Computed values

* platinum diselenide (#166): HSE06+D3(BJ) calculated VBM–CBM gap 0.73 eV [observed: PtSe2 (1T, P-3m1): band gap = 0.62 eV (film, bilayer, scanning tunneling spectroscopy)]